Compound  Symmetry  System  Functional  E_vac − EF [eV]
ScLaSb(101) surface  I4/mmm  terminated by Sb over Sc  r2SCAN+rVV10  3.9
Al7Ba2Si(001) surface  P-4m2  terminated by Al over AlSi  r²SCAN  4.1
Cr2BiCaO8(101) surface  I-4m2  terminated by O over Cr, O and 2 O  r²SCAN  5.7
RhCo2YSi2(011) surface  Imma  terminated by Si over Si and Co2Rh2  r²SCAN  4.8
NiZr5Sb3(10-10) surface  P6_3/mcm  terminated by Sb over Zr  r²SCAN  4.1
MnY3B7(010) surface  Cmcm  terminated by 2 B over Y  r²SCAN  3.1
Au3CaBa(010) surface  Cmcm  terminated by Ca over Au  r²SCAN  2.7
AlRhY4(110) surface  F-43m  terminated by Y6Rh2Al2 over Al  r²SCAN  3.1
V4CP2(0001) surface  P-62m  terminated by V6C3P over V6P5  r²SCAN  3.9
LaFe2Al8  Pbam  (110) surface, ending in Al over Al (out of 3 Al) and Al  r²SCAN  4.2
SnTi2(0001) surface  P6_3/mmc  terminated by half a plane of Ti over TiSn  r²SCAN  3.5
BiZnTi6(100) surface  Pm-3  terminated by Ti2Bi over Ti  r²SCAN  3.8
YMnRuGe2  I-4m2  (001) surface, ending in half a plane of Y over Ge  r²SCAN  2.7
Zr2CO  R-3m  (0001) surface, ending in Zr over C  r²SCAN  4.4
SnBeCu2Se4(110) surface  I-4  terminated by Se over CuBe  r²SCAN  5.5
Bi5La6Te(131) surface  C2/m  terminated by Bi5La6Te over Bi5La6Te  r2SCAN+rVV10  3.4
TiNiSi-type LaPtSn  Pnma  (001) surface, ending in PtSn over La  r²SCAN  4.2
Al4CoSc2Ge2(101) surface  I4/mmm  terminated by Al over Ge  r²SCAN  4.2
α-MnAs  P63/mmc  (10-12) surface, ending in As over 2 Mn  r²SCAN  4.4
InPtLi2(111) surface  F-43m  terminated by Li over In  r²SCAN  2.9
TbCu4In  F-43m  (100) surface, ending in Tb over 2 Cu  r²SCAN  2.9
TiAlN2(110) surface  P4/mmm  terminated by TiAlN2 over TiAlN2  r²SCAN  2.4
Sr4Ir6O19  I23  (110) surface, ending in Ir over SrO2  r²SCAN  5.0
Ti6N(10-10) surface  P-31m  terminated by 2 Ti over Ti2N  r²SCAN  3.3
CrMnZnS4(001) surface  Imma  terminated by Zn over Cr2S4  r²SCAN  5.5
NiTaP(001) surface  Pnma  terminated by Ta over P  r²SCAN  4.1
Al20Cr2La(110) surface  Fd-3m  terminated by LaCrAl5 over 5 Al  r²SCAN  3.9
SnVFe2(111) surface  Fm-3m  terminated by half a plane of Sn over Fe  r²SCAN  4.5
LaPdSb  P63/mmc  (10-10) surface, ending in half a plane of La over PdSb  r2SCAN+rVV10  1.8
Y2Pd5Si2  P4/mmm  (101) surface, ending in half a plane of YPd over Pd  r²SCAN  3.8
CaZn2Ge2  I4/mmm  (001) surface, ending in half a plane of Ca over Ge  r²SCAN  3.4
Sn6Mn6Tb(10-10) surface  P6/mmm  terminated by 2 Sn over 4 Mn  r²SCAN  4.4